DFT results

1. WAl3 in Pmm2, neutral W-on-Al antisite (site 2 of 3), 32-atom cell, W-rich: r2SCAN+SOC (remark: doubtful: it includes the strain energy of another functional's geometry) formation energy 0.4 eV